DFT results

crystal & symmetry & system & theory & remark & computed band gap [eV] & measured \\
\hline
beta-TiCu$_{4}$ & - & (001) facet, 12.8 Å thick & GGA-PBEsol & - & 0.00 & - \\
ScZrZn2 & Fm-3m & (110) surface, 9.3 Å film & HSE12s+SOC & - & 0.00 & - \\
Ni$_{6}$TiGe$_{4}$ & P-6m2, hexagonal & - & HSEsol & - & 0.00 & - \\
MgSc$_{2}$Pd$_{3}$ & P-3m1, trigonal & (10-10) facet, 4.0 Å thick & GGA-PBEsol & - & 0.00 & - \\
Ca$_{3}$Pt$_{4}$Si$_{2}$ & C2/m, monoclinic & - & HSE & - & 0.00 & - \\
KInS & Cmcm, orthorhombic & (001) facet, 12.0 Å thick & HISS & - & 1.28 & - \\
Hf$_{2}$NbAg & P4/mmm, tetragonal & (110) facet, 9.5 Å thick & HSE & - & 0.00 & - \\
SrCaGe & P-62m & (10-10) surface, 20.8 Å film & MS0 & - & 0.00 & - \\
L12 Pt$_{3}$In & - & (111) facet, 11.5 Å thick & HSE & - & 0.00 & bulk Pt3In (Cu3Au type, Pm-3m): band gap 0 eV (a metal, no gap) \\
MnCoSn$_{4}$ & - & film with its surfaces parallel to the (100) planes, approximately 10 Å thick, with Pb on the outermost Sn sites & r²SCAN & - & 0.00 & - \\
BaHfSe$_{3}$ & Cmcm, orthorhombic & (001) facet, 10.4 Å thick & HISS & - & 2.24 & - \\
MoRu7 & P-6m2 & (11-20) surface, 6.8 Å film & HSE & - & 0.00 & - \\
Hf5Ru4Co & P4/mmm & (110) surface, 4.5 Å film & HSE & - & 0.00 & - \\
Y5RuIr4 & P4/mmm & (110) surface, 7.2 Å film & HSE12s & - & 0.00 & - \\
Sr2CoPtO6 & - & (100) film, about 8 Å thick, with S for the outermost O & HSE & doubtful & 0.54 & - \\
YNi6Ge6 & P6/mmm & (10-11) surface, 7.7 Å film & HSE & - & 0.00 & - \\
PdAgS4 & P2/c & - & HSE & - & 0.00 & - \\
BaSrTe$_{2}$ & R-3m, rhombohedral & (10-10) facet, 8.3 Å thick & HSE03 & - & 1.24 & - \\
Pt$_{2}$Au & I4/mmm, tetragonal & (110) facet, 7.9 Å thick & r2SCAN+SOC & - & 0.00 & - \\
YAu$_{8}$Al$_{2}$ & C2/m, monoclinic & (110) facet, 12.1 Å thick & HSE & - & 0.00 & - \\
CuAgSb$_{2}$S$_{4}$ & Pmn2$_{1}$, orthorhombic & - & HSE & - & 1.72 & - \\
InAlNSb & P3m1 & (11-20) surface, 3.9 Å film & HSE & - & 2.35 & - \\
Mo$_{3}$Zn$_{2}$N & P4$_{1}$32, cubic & (001) facet, 10.1 Å thick & HSE & - & 0.00 & - \\
BaCu & R-3m, rhombohedral & - & r2SCAN+SOC & - & 0.00 & - \\
SnZnO$_{2}$ & Pm, monoclinic & (010) facet, 8.5 Å thick & vdW-DF2 & - & 1.28 & - \\
ScAuZnAl & - & film with its surfaces parallel to the (110) planes, approximately 9 Å thick, with Li on the outermost Zn sites & HSE & - & 0.00 & - \\
Sc$_{3}$HfCu$_{2}$ & P4/mmm, tetragonal & (110) facet, 4.5 Å thick & vdW-DF & - & 0.00 & - \\
Ca2BiAs & P4/mmm & - & HSE & - & 0.00 & - \\
ScTa$_{2}$Ru & Immm, orthorhombic & (100) facet, 9.5 Å thick & MGGAC & - & 0.00 & - \\
RhPt2Bi4 & - & (001) film, about 12 Å thick (on the ordered crystal's own axes), with As for the outermost Bi & HSE & - & 0.00 & - \\
NiSe & P4$_{2}$/mnm, tetragonal & - & MS0 & - & 0.00 & - \\
Cr$_{2}$C & I4/mcm, tetragonal & - & r²SCAN & - & 0.00 & - \\